- ZnMnCr<sub>2</sub>O<sub>6</sub> (space group R3): r2SCAN+U mean Mn spin moment together with the spin it induces in its surroundings 3 μB
- SrCrP<sub>2</sub>O<sub>7</sub> (space group P2<sub>1</sub>/c): r2SCAN+U (remark: Some of its fitted couplings may be false, so none of these values can be relied on) mean Cr spin moment together with the spin it induces in its surroundings 4 μB
- CoZnGa (space group Pmmm): DFT-r2SCAN (remark: With all its spins parallel, the crystal lies 36 meV per spin above this order in r2SCAN, which is far less than in the model. So its spins don't follow the model, and none of these values can be relied on) mean Co spin moment together with the spin it induces in its surroundings 0.79 μB
- BaNi(CO<sub>3</sub>)<sub>2</sub> (space group R-3): r2SCAN+U mean Ni spin moment together with the spin it induces in its surroundings 2 μB
- PaVO4 (space group Cmmm): DFT-r2SCAN mean V spin moment together with the spin it induces in its surroundings 2 μB
- MnFeN2 (space group R3m): DFT-r2SCAN mean Mn spin moment together with the spin it induces in its surroundings 3 μB, mean Fe spin moment together with the spin it induces in its surroundings 3.58 μB
- EuNiGe2 (space group Cmcm): r2SCAN+U mean Eu spin moment together with the spin it induces in its surroundings 7.03 μB
- MnCl2·2H2O (space group C2/m): r2SCAN+U+rVV10 mean Mn spin moment together with the spin it induces in its surroundings 5 μB
- Sr3MnSi2O8 (space group P-3m1): r2SCAN+U mean Mn spin moment together with the spin it induces in its surroundings 5 μB
- KAgTcCl<sub>6</sub> (space group P-31c): r2SCAN+rVV10 mean Tc spin moment together with the spin it induces in its surroundings 3 μB
- MnSbO<sub>4</sub> (space group Cmmm): DFT-r2SCAN mean Mn spin moment together with the spin it induces in its surroundings 3.94 μB
- NaOsF8 (space group P4/nmm): DFT-r2SCAN mean Os spin moment together with the spin it induces in its surroundings 1 μB
- CdNi<sub>2</sub>F<sub>6</sub> (space group P4<sub>2</sub>/mnm): r2SCAN+U mean Ni spin moment together with the spin it induces in its surroundings 2 μB
- V<sub>2</sub>Zn<sub>3</sub> (space group I4/mmm): DFT-r2SCAN (remark: With all its spins parallel, the crystal lies 166 meV per spin above this order in r2SCAN, which is far less than in the model. So its spins don't follow the model, and none of these values can be relied on) mean V spin moment together with the spin it induces in its surroundings 1.74 μB
- SrFe2Al9 (space group P6/mmm): DFT-r2SCAN mean Fe spin moment together with the spin it induces in its surroundings 0.94 μB
- Ba2CuHgO4 (space group P4/mmm): DFT-r2SCAN mean Cu spin moment together with the spin it induces in its surroundings 0.58 μB
- BaFeF5 (space group C2/c): r2SCAN+U mean Fe spin moment together with the spin it induces in its surroundings 5 μB
- perovskite potassium cobalt fluoride: r2SCAN+U mean Co spin moment together with the spin it induces in its surroundings 3 μB
- lead cobalt tungstate (space group C2/m): r2SCAN+U mean Co spin moment together with the spin it induces in its surroundings 3 μB
- AuS<sub>2</sub>O<sub>6</sub>F<sub>2</sub> (space group P-1): r2SCAN+rVV10 mean Au spin moment together with the spin it induces in its surroundings 1 μB
- CsGd2Ag3Te5 (space group Cmcm): r2SCAN+rVV10 mean Gd spin moment together with the spin it induces in its surroundings 7 μB
- Rb<sub>2</sub>MnSiS<sub>4</sub> (space group Fddd): r2SCAN+rVV10 mean Mn spin moment together with the spin it induces in its surroundings 5 μB
- Cs<sub>2</sub>NaCrBr<sub>6</sub> (space group P-3m1): r2SCAN+U+rVV10 mean Cr spin moment together with the spin it induces in its surroundings 3 μB
- ScCo<sub>3</sub>B<sub>2</sub> (space group P6/mmm): DFT-r2SCAN mean Co spin moment together with the spin it induces in its surroundings 0.38 μB
- VO(SeO<sub>3</sub>)·H<sub>2</sub>O (space group P-1): r2SCAN+U+rVV10 (remark: Some of its fitted couplings may be false, so none of these values can be relied on) mean V spin moment together with the spin it induces in its surroundings 1 μB
- Fr<sub>2</sub>TcF<sub>6</sub> (space group P-3m1): DFT-r2SCAN mean Tc spin moment together with the spin it induces in its surroundings 3 μB
- VOF (vanadium(III) oxyfluoride) (space group Pnma): r2SCAN+U mean V spin moment together with the spin it induces in its surroundings 2 μB
- VWCoIr (space group Pmmm): DFT-r2SCAN mean Co spin moment together with the spin it induces in its surroundings 0.59 μB
- Sc<sub>6</sub>CoSn<sub>2</sub> (space group P-62m): DFT-r2SCAN mean Co spin moment together with the spin it induces in its surroundings 2.88 μB
- CsLiMoBr<sub>6</sub> (space group C2): r2SCAN+U+rVV10 mean Mo spin moment together with the spin it induces in its surroundings 2 μB
- VNiCuZn (space group P4mm): DFT-r2SCAN (remark: With all its spins parallel, the crystal lies 44 meV per spin above this order in r2SCAN, which is far less than in the model. So its spins don't follow the model, and none of these values can be relied on) mean V spin moment together with the spin it induces in its surroundings 1.38 μB
- Er2V2O7 (space group Fd-3m): r2SCAN+U mean V spin moment together with the spin it induces in its surroundings 1 μB